Simulation summary

When defect chalcopyrite In2HgTe4 is calculated with r2SCAN with spin-orbit coupling, the r2SCAN valence-band split-off energy is 0.802 eV, the r2SCAN spin splitting at the valence band maximum is 0.000 meV, the linear spin-splitting coefficient at the valence band maximum (r2SCAN) is 0.17 eV Å, the Rashba character of the spin texture around the valence band maximum in r²SCAN is 0.00 % and the CB-edge spin splitting Δ_c from r2SCAN is 0.000 meV.